Task: estimate the r²SCAN result for B2 Cu2 S1 Se3 (#7).
Answer: hole mass (harmonic mean over directions) 0.427 m_e and energy relative to the C2 order with 50% unlike pairs 3.673 meV/atom

Q: What does GGA-PBEsol give for LuScTl2Se4 (P2/m)?
A: The hole mass (harmonic mean over directions) is 0.213 m_e, the shear modulus (Hill average) is 28.31 GPa, the Young's modulus (Hill average) is 71.03 GPa, the Poisson's ratio (Hill average) is 0.254 and the longitudinal speed of sound in a polycrystal is 3.370 km/s.